{"compound": "HCOOH/Ru(0001) (methylcyclopentadienyl precoverage 1.9 nm⁻²)", "system": "lateral cell area: 1.59 nm²", "method": "RPBE//rev-vdW-DF2", "remark": "the same calculation in rev-vdW-DF2 missed its lab check on clean surfaces; the clean surface's cell may differ in width", "ΔΔE_ads vs. clean surface (positive = weaker binding) [eV]": 0.16}
{"compound": "pristine (10-10) face of AlN", "system": "ordered monolayer of the sulfonic acid C6H6O3S (R-SO3H → RSO3* + H*, R = phenyl, H* on a surface anion), packing density 3.24 molecules/nm², 1 per supercell", "method": "r2SCAN+rVV10 on rev-vdW-DF2 geometries", "remark": "not checked against measurements", "energy of reaction per attached molecule starting from the unfunctionalised substrate and the gas (negative if downhill) [eV]": -5.50}
{"compound": "Pt2Al3", "space_group": "P-3m1", "system": "free-standing 0.21 nm thick (01-12) film, 3 atomic layers, 300 K, current along [2-1-10]", "method": "RPBE on rescaled r2SCAN geometries", "remark": "not checked against measurements", "ballistic electrical conductance per unit width with a rigid -0.2 eV shift of the Fermi level [G₀/nm]": 3.31, "ballistic electrical conductance per unit width with a rigid -0.1 eV shift of the Fermi level [G₀/nm]": 3.53, "ballistic electrical conductance per unit width with a rigid +0.1 eV shift of the Fermi level [G₀/nm]": 3.81, "ballistic electrical conductance per unit width with a rigid +0.2 eV shift of the Fermi level [G₀/nm]": 4.03}
{"compound": "reaction Si2Cl6* → 2 SiCl3* on Si-terminated C54-TiSi2(111) precovered with 3.3 (Cp) per nm²", "system": "lateral cell area: 1.82 nm²", "method": "harmonic transition-state theory on RPBE//rev-vdW-DF2", "remark": "only an estimate, as no saddle converged; may be too fast, as any rise to the separated fragments isn't counted", "log10(sr) at 300 °C, with sr the reactive sticking coefficient without blocking by the layer": -28.1}